{"formula": "rhombohedral PbSnSeTe", "sg": "R3m", "case": "(11-20)-oriented surface, 8.8 Å thick film", "xc": "DFT-PBEsol", "⟨dNN⟩ [Å]": 2.843, "film thickness t from the outermost nuclear positions [Å]": 6.767, "shortest interatomic distance [Å]": 2.755}
{"formula": "rhombohedral ordered InP0.5As0.5", "sg": "R3m", "case": "(11-20)-oriented surface, 4.3 Å thick film", "xc": "DFT-PBE", "⟨dNN⟩ [Å]": 2.549, "film thickness t from the outermost nuclear positions [Å]": 2.829, "shortest interatomic distance [Å]": 2.514}
{"formula": "Ti2ZrCN2", "sg": "I4/mmm", "case": "(110) surface, 8.8 Å film", "xc": "DFT-r2SCAN", "⟨dNN⟩ [Å]": 2.084, "film thickness t from the outermost nuclear positions [Å]": 6.869, "shortest interatomic distance [Å]": 1.969}
{"formula": "orthorhombic LaScAl2O6", "sg": "Imm2", "case": "(100)-oriented surface, 10.6 Å thick film", "xc": "DFT-PBEsol", "⟨dNN⟩ [Å]": 1.952, "film thickness t from the outermost nuclear positions [Å]": 9.604, "shortest interatomic distance [Å]": 1.793}
{"formula": "FeSi-type OsSi", "sg": "P213", "case": "(001) surface, 9.5 Å film", "xc": "DFT-PBEsol", "⟨dNN⟩ [Å]": 2.366, "film thickness t from the outermost nuclear positions [Å]": 8.249, "shortest interatomic distance [Å]": 2.284}
{"formula": "orthorhombic AgCuAl", "sg": "Imm2", "case": "(100)-oriented surface, 6.0 Å thick film", "xc": "DFT-r2SCAN", "⟨dNN⟩ [Å]": 2.530, "film thickness t from the outermost nuclear positions [Å]": 4.501, "shortest interatomic distance [Å]": 2.429}
{"formula": "tetragonal SrCo2As2", "sg": "I4/mmm", "case": "(101)-oriented surface, 3.7 Å thick film", "xc": "DFT-PBEsol", "⟨dNN⟩ [Å]": 2.415, "film thickness t from the outermost nuclear positions [Å]": 2.828, "shortest interatomic distance [Å]": 2.252}
{"formula": "Au2In3Sn", "sg": "R3m", "case": "(11-20) surface, 4.6 Å film", "xc": "DFT-PBEsol", "⟨dNN⟩ [Å]": 2.814, "film thickness t from the outermost nuclear positions [Å]": 2.602, "shortest interatomic distance [Å]": 2.799}
{"formula": "rhombohedral CoCuSi4", "sg": "R-3m", "case": "(11-20)-oriented surface, 7.7 Å thick film", "xc": "DFT-PBEsol", "⟨dNN⟩ [Å]": 2.308, "film thickness t from the outermost nuclear positions [Å]": 6.072, "shortest interatomic distance [Å]": 2.249}
{"formula": "tetragonal RuRhAl2", "sg": "P4/mmm", "case": "(110)-oriented surface, 10.6 Å thick film", "xc": "DFT-PBE", "⟨dNN⟩ [Å]": 2.562, "film thickness t from the outermost nuclear positions [Å]": 8.512, "shortest interatomic distance [Å]": 2.517}
{"formula": "hexagonal ScIn3C3", "sg": "P-6m2", "case": "(11-20)-oriented surface, 7.6 Å thick film", "xc": "DFT-r2SCAN", "⟨dNN⟩ [Å]": 2.081, "film thickness t from the outermost nuclear positions [Å]": 6.808, "shortest interatomic distance [Å]": 1.317}
{"formula": "hexagonal ordered Ta0.5Nb0.5N", "sg": "P-6m2", "case": "(11-20)-oriented surface, 8.8 Å thick film", "xc": "DFT-PBEsol", "⟨dNN⟩ [Å]": 2.140, "film thickness t from the outermost nuclear positions [Å]": 7.159, "shortest interatomic distance [Å]": 2.035}
{"formula": "rhombohedral sodium bismuth sulfide", "sg": "R-3m", "case": "(11-20)-oriented surface, 4.1 Å thick film", "xc": "DFT-PBE", "⟨dNN⟩ [Å]": 2.589, "film thickness t from the outermost nuclear positions [Å]": 1.696, "shortest interatomic distance [Å]": 2.537}
{"formula": "hexagonal SrLa", "sg": "P-6m2", "case": "(11-20)-oriented surface, 9.6 Å thick film", "xc": "DFT-PBEsol", "⟨dNN⟩ [Å]": 3.603, "film thickness t from the outermost nuclear positions [Å]": 8.502, "shortest interatomic distance [Å]": 3.345}
{"formula": "rhombohedral Y2CO", "sg": "R-3m", "case": "(10-10)-oriented surface, 5.0 Å thick film", "xc": "DFT-PBEsol", "⟨dNN⟩ [Å]": 2.218, "film thickness t from the outermost nuclear positions [Å]": 4.849, "shortest interatomic distance [Å]": 2.111}
{"formula": "B20 cobalt monosilicide", "sg": "P2_13", "case": "(001)-oriented surface, 6.6 Å thick film", "xc": "DFT-PBEsol", "⟨dNN⟩ [Å]": 2.281, "film thickness t from the outermost nuclear positions [Å]": 5.074, "shortest interatomic distance [Å]": 2.262}